NbIr3 (space group Pm-3m) by r2SCAN => elastic tensor component C44 259.6 GPa, ν (Hill average) 0.230, longitudinal sound velocity vl (polycrystalline) 5.760 km s⁻¹, transverse sound velocity vt of the polycrystalline aggregate 3.410 km s⁻¹, θD from the mean sound velocity 457.7 K